Calculated properties

We ran DFT (PBEsol) on GeSiC2 (P-4m2) (at 10 GPa) and found that its calculated E_g^dir is 1.762 eV.